Calculated properties

LaRuNiGa2 in P4/nmm, V_Ga^{0} (4-fold site), 30-atom supercell by r²SCAN => N(E) within ~0.4 eV of E_F 0.630 states/eV per atom
Ag2PO4 in I4/mmm by PBEsol => N(E) within ~0.4 eV of E_F 0.397 states/eV per atom
ordered Hf0.75Ti0.25Ir3 in P4/mmm, V_Ir^{0} (site 1 of 5), 32-atom supercell by r²SCAN => N(E) within ~0.4 eV of E_F 0.740 states/eV per atom
Pd2AgZn in Fm-3m, Fe substituting for Pd, 1 in 16 by r²SCAN => N(E) within ~0.4 eV of E_F 0.270 states/eV per atom, spin polarization around the Fermi energy -9.12 %, total spin moment m_s of the cell 2.853 Bohr magnetons, largest atomic spin magnetic moment 3.172 Bohr magnetons
Sc5C in R-3m, P substituting for C, 1 in 4 by HISS => N(E) within ~0.4 eV of E_F 0.862 states/eV per atom
Nb2GaC MAX phase in P6_3/mmc, Mo_Nb, substituted fraction x = 1/16 by r²SCAN => N(E) within ~0.4 eV of E_F 0.392 states/eV per atom
Na2MnTiS4 in P2/m, Fe_Mn, substituted fraction x = 1/4 by r²SCAN+rVV10 => N(E) within ~0.4 eV of E_F 0.258 states/eV per atom, largest atomic spin magnetic moment 4.283 Bohr magnetons
Pt2AuCu in P6_3/mmc, Zn_Cu, 25% Zn doping by r²SCAN => N(E) within ~0.4 eV of E_F 0.530 states/eV per atom
TaNb6C3N4 in Cm, V_Nb^{0} (site 4 of 6), 42-atom supercell by PBEsol => N(E) within ~0.4 eV of E_F 0.407 states/eV per atom
Au4Cu in I4/mmm, neutral Au-on-Cu antisite, 25-atom cell by PBEsol (remark: doubtful) => N(E) within ~0.4 eV of E_F 0.261 states/eV per atom
Ba2SrAu in P4/mmm, Cs_Ba, substituted fraction x = 1/16 by r²SCAN+D4 => N(E) within ~0.4 eV of E_F 0.995 states/eV per atom
LaZnGa3 in P-1, La_Zn^{0}, 30-atom supercell by r²SCAN => N(E) within ~0.4 eV of E_F 0.311 states/eV per atom
Pt2Cu3Al4 in P2/m, Co_Cu (next to 5 Al, 2 Cu and 3 Pt), substituted fraction x = 1/12 by PBEsol => N(E) within ~0.4 eV of E_F 0.359 states/eV per atom
In2Al2N3P in Pm, neutral N vacancy (site 1 of 3), 32-atom cell by HSE06 => N(E) within ~0.4 eV of E_F 0.091 states/eV per atom
L12 Ni3Fe in Pm-3m, Ca_Fe, substituted fraction x = 1/8 by r²SCAN-L => N(E) within ~0.4 eV of E_F 0.709 states/eV per atom, spin polarization around the Fermi energy -56.05 %, total spin moment m_s of the cell 35.23 Bohr magnetons, largest atomic spin magnetic moment 2.949 Bohr magnetons
CsKHf2Te4 in Pm by PBEsol => N(E) within ~0.4 eV of E_F 0.449 states/eV per atom, mixing energy relative to KHfTe2 and CsHfTe2 in the R3m structure 8.983 meV atom⁻¹
Au3Cu5Sn8 in P-3m1, V_Sn^{0} (site 4 of 4), 48-atom supercell by r²SCAN+SOC => N(E) within ~0.4 eV of E_F 0.334 states/eV per atom
ordered TiPdIn0.5Ga0.5 in P-6m2, V_Ga^{0}, 36-atom supercell by r²SCAN => N(E) within ~0.4 eV of E_F 0.707 states/eV per atom
cubic Ti2C, As_Ti, substituted fraction x = 1/32 by HSE06 => N(E) within ~0.4 eV of E_F 0.351 states/eV per atom
IrRhAu4Zn10 in Cmmm by LDA => N(E) within ~0.4 eV of E_F 0.275 states/eV per atom
CaTiSb2 in R-3m, Ga_Ti, substituted fraction x = 1/7 by r²SCAN+SOC => N(E) within ~0.4 eV of E_F 0.394 states/eV per atom
Mg3Zr in P4/mmm by r²SCAN-L => N(E) within ~0.4 eV of E_F 0.603 states/eV per atom
CaMg8Y3 in P3m1, V_Y^{0} (next to 3 Ca, 12 Mg and 1 Y), 36-atom supercell by LDA => N(E) within ~0.4 eV of E_F 0.991 states/eV per atom
MgTi2Sn in P4/mmm, Ti_Sn^{0}, 32-atom supercell by mTASK => N(E) within ~0.4 eV of E_F 0.831 states/eV per atom